Computed values

crystal & space group & theory & ħω_p,a [eV] & ωp (E ∥ b) [eV] & c-axis plasma frequency [eV] & maximum plasma frequency over all directions [eV] \\
\hline
monoclinic Pd3Se4 & C2/m & r²SCAN+rVV10 & 3.28 & 3.43 & 3.81 & 4.13 \\